Computed values

hybrid DFT (HSE06) predicts that a pair made of a H interstitial and a La-for-Hf substitution (H_i–La_Hf) in monoclinic HfO2 has a net spin moment (charge +1) of 1 μB, a net spin moment (charge 0) of 0 μB and a net spin moment (charge -2) of 0 μB.